{"compound": "amorphous HfO2 with 6.7 OH per nm², carrying the product of Ru(dmbd)(CO)3 → Ru(dmbd)(CO)2* + CO", "system": "reaction Ru(dmbd)(CO)2* + H2 → Ru(dmbd)(CO)(H2)* + CO, 1.19 nm² cell, gas at 10 Pa", "method": "transition-state theory on HSE06-D3(BJ)//r²SCAN+rVV10", "remark": "not checked against measurements; one patch of a glass that a learned potential made; the ligand could probably leave far faster unaided; the precursor's own reaction is doubtful; with estimated vibrations", "log10 of the net turnover frequency in s⁻¹ at 150 °C, neglecting competing reactions": -15.7, "log10 of the net turnover frequency in s⁻¹ at 250 °C, neglecting competing reactions": -11.9, "log10 of the net turnover frequency in s⁻¹ at 350 °C, neglecting competing reactions": -9.2, "log10 of the net turnover frequency in s⁻¹ at 450 °C, neglecting competing reactions": -7.3}
{"compound": "pristine TiN(100)", "system": "reaction [C4H10O3P]* + Mo(CO)6 → [C4H10O3P]Mo(CO)5* + CO at a full inhibitor layer of butylphosphonic acid (bound by BuPO3H2 → PC4H10O3* + ½ H2; 5.6 per nm²), at a gas pressure of 10 Pa, in a 1.78 nm² simulation cell", "method": "transition-state theory on r²SCAN+rVV10", "remark": "not checked against measurements; from a constrained structure, not a true saddle; the final products' energy is unknown; with estimated vibrations", "log10 of the net turnover frequency in s⁻¹ at 150 °C, neglecting competing reactions": -85.5, "log10 of the net turnover frequency in s⁻¹ at 250 °C, neglecting competing reactions": -69.5, "log10 of the net turnover frequency in s⁻¹ at 350 °C, neglecting competing reactions": -58.7}